Calculated properties

| Formula | Symmetry | Functional | vL (polycrystal) [km s⁻¹] | S-wave velocity VS of the polycrystalline aggregate [km s⁻¹] | Debye temperature θD calculated from elastic constants [K] |
|---|---|---|---|---|---|
| Li2 Mg3 Si2 | #160 | r²SCAN+rVV10, from the elastic constants | 7.75 | 4.90 | 605 |
| Mo1 N1 Ta1 | #129 | r²SCAN+rVV10, from the elastic constants | 6.63 | 3.77 | 538 |
| Sr2Hf3O8 | C2/m | r²SCAN+rVV10, from the elastic constants | 5.16 | 2.68 | 357 |
| Ba1 Te3 Zr1 | #62 | r²SCAN+rVV10, from the elastic constants | 3.32 | 1.88 | 191 |